Simulation summary

the reaction MoO2(acac)2* → MoO2(CH3C(O)CHC(CH2)O)(acac)* + H* on Mo(321) precovered with 16.2 B per nm² (1.67 nm² cell, acac: acetylacetonate) was studied in optB88-vdW//rev-vdW-DF2 (remark: the same calculation in rev-vdW-DF2 missed its lab check on clean surfaces' barriers; the clean surface was searched harder than the layer; it binds differently on the clean surface), where its TS energy shift, covered minus clean surface, gas-referenced equals 2.87 eV.
The Co_Cu-O_i pair in Cu [Fm$\bar{3}$m] (supercell of 108 sites, pair distance 3.14 Å, 3 shared host neighbours, O with 6 neighbouring Cu) was studied in r2SCAN, where its relaxation volume change ΔV$_{rel}$ on pairing equals -0.2 Å³, its maximum displacement d$_{max}$ of the host atoms equals 0.19 Å, its net Bader charge of cobalt equals 0.20 e, its closest Co-Cu contact equals 2.52 Å, its off-centre shift of cobalt relative to its lattice site equals 0.04 Å and its net Bader charge of oxygen equals -1.14 e.
F at the symmetric Σ9 (221)[1$\bar{1}$0] tilt GB in Ir (fcc) (Ir-site substitution, solute areal density 4.51 nm⁻²) was studied in LAK + Landauer transport (remark: the same calculation in r2SCAN missed its lab check on pure metals' clean boundaries; the solute changed the boundary's structure; may not be converged), where its increase in resistance-area product over the clean boundary equals 0.199 fΩ m², its AR equals 0.874 fΩ m², its ⟨R⟩, average electron reflection probability equals 62.7 % and its ballistic Landauer conductance per unit area equals 0.7178 ×10¹⁵ S/m².
Within r2SCAN, an O atom (bonded to 3 In; to 4 In without the defect; 1.90 Å from the defect) at interstitial H (charge -1; as a hydroxyl; nearest metals In at 2.4 Å, In at 2.7 Å, In at 2.7 Å, In at 3.0 Å and Ga at 3.2 Å) in amorphous In-Ga-Zn oxide (In:Ga:Zn = 3:1:1) (remark: not checked against measurements; a learned potential made the glass; the structure isn't a minimum in HSE06; it may ionize in a larger cell; metals trap two of the electrons, and in HSE06 such forms are almost never as stable as charge +1; without the cell's charged background, about 0.2 eV higher per unit of positive charge; with the core hole its sign may differ) is found to have an initial-state chemical shift of the O 1s binding energy from its mean in the defect-free film of -0.21 eV and an initial-state chemical shift of the O 1s XPS binding energy from the same atom's defect-free value of -0.30 eV.